When the reaction O-H* + Ru(C6H6)(chd) → O-Ru(C6H6)(chd·H)* (Ru(C6H6)(chd) = (benzene)(1,3-cyclohexadiene)ruthenium) at a full inhibitor layer of (dimethylamino)trimethylsilane (bound by SiMe3(NMe2) + H* → SiC3H9* + C2H7N; 2.8 per nm²) on amorphous SiO2 with 4.1 OH per nm² (1.45 nm² cell) is calculated with rev-vdW-DF2//r²SCAN+rVV10 (remark: not checked against measurements; a spectator ligand has slipped on or left its metal; one patch of a glass that a learned potential made; the slab has a lower form), the transition-state energy (relative to the separated reactants) is 3.06 eV, the activation barrier (from the adsorbed state) is 3.61 eV, the shift of the transition-state energy by the inhibitor (inhibited less uninhibited surface, each at its best site) is 3.29 eV and the reaction energy (from the separated reactants to the adsorbed products) is 2.61 eV.
When the reaction Ru(tmm)(CO)3 → Ru(tmm)(CO)2* + CO* (Ru(tmm)(CO)3 = tricarbonyl(trimethylenemethane)ruthenium) at a full inhibitor layer of butanethiol (bound by BuSH → C4H9* + S* + ½ H2; 2.7 per nm²), less one molecule per cell, on pristine W(110) (supercell area of 1.48 nm²) is calculated with r²SCAN+rVV10 (remark: not checked against measurements; an unconfirmed saddle; the inhibitors move aside, over an unknown barrier), the transition-state energy (relative to the separated reactants) is -2.86 eV, the activation barrier (from the adsorbed state) is 1.15 eV and the shift of the transition-state energy by the inhibitor (inhibited less uninhibited surface, each at its best site) is 2.87 eV.
When the reaction [C2H3O2]* + Ru(tmm)(CO)3 → [C2H3O2]Ru(tmm)(CO)2* + CO (Ru(tmm)(CO)3 = tricarbonyl(trimethylenemethane)ruthenium) at a full inhibitor layer of acetic acid (bound by AcOH + NH2* → C2H3O2* + NH3; 4.3 per nm²), less one molecule per cell, on NH2/NH-terminated amorphous Si3N4 (4.3 NH2/nm², 4.3 NH/nm²) (supercell area of 1.16 nm²) is calculated with optB88-vdW//r²SCAN+rVV10 (remark: not checked against measurements; an unconfirmed saddle; its edge-sharing tetrahedra may be unusually reactive; one patch of a glass that a learned potential made; the slab has a lower form), the transition-state energy (relative to the separated reactants) is 0.81 eV and the activation barrier (from the adsorbed state) is 1.65 eV.
We ran ωB97M-V//r²SCAN+rVV10 on the reaction acetone → acetone* (bound by its C and its O) on amorphous Al2O3 surface bearing 7.2 OH groups per nm² (supercell area of 1.11 nm²) (remark: r2SCAN+rVV10 missed its lab check on barriers; a lower path may exist; one patch of a glass that a learned potential made; the slab has a lower form) and found that its transition-state energy (relative to the separated reactants) is 0.04 eV.
When the reaction [I]* + Hf(NMe2)4 → NMe2* + [I]Hf(NMe2)3 (Hf(NMe2)4 = tetrakis(dimethylamido)hafnium) at a full inhibitor layer of iodoethane (bound by EtI → C2H4* + I* + ½ H2; 2.5 per nm²) on pristine Ru(0001) (supercell area of 1.57 nm²) is calculated with r²SCAN+rVV10 (remark: not checked against measurements; from a constrained structure, not a true saddle; the products lie above the transition state), the transition-state energy (relative to the separated reactants) is 0.80 eV.